With HSEsol, we obtain for pyrochlore Re2Cd2O7 a local spin moment on Re of 0.94 μ_B.